Calculated properties

Task: estimate the SevenNet-l3i5 (machine-learned potential) result for Hf3ZrTiN5 (space group Imm2) (+1.5% biaxial strain in the (001) plane).
Answer: volume 11.7 Å³ per atom

Q: What does GFN1-xTB (tight binding) give for Ge2Si5C5 (space group #156) (P = 0.5 GPa) (remark: doubtful: it relaxed to a cell whose proportions differ from the given one's by over 8%)?
A: The volume is 13.7 Å³ per atom.